Compound	Theory	Remark	Result
a single Ag adatom on Cu(110) under 1.5% of biaxial compression	transition-state theory on RPBE with r2SCAN+rVV10's prefactor	not checked against measurements	adatom hop rate per path along the easy diffusion direction at 25 °C 1.6e+08 s⁻¹; adatom hop rate per path along the easy diffusion direction at 100 °C 1.1e+09 s⁻¹; adatom hop rate per path along the easy diffusion direction at 250 °C 8.8e+09 s⁻¹; adatom hop rate per path along the easy diffusion direction at 400 °C 2.9e+10 s⁻¹
Cu monomer on Al(111) with a quarter of the first-layer atoms replaced by Ti	transition-state theory on RPBE with r2SCAN+rVV10's prefactor	not checked against measurements; the adatom is metastable, as it's lower once it enters or rearranges the surface; the added element's arrangement is assumed	adatom hop rate per path along the easy diffusion direction at 25 °C 2.2e+09 s⁻¹; adatom hop rate per path along the easy diffusion direction at 100 °C 8.4e+09 s⁻¹; adatom hop rate per path along the easy diffusion direction at 250 °C 3.9e+10 s⁻¹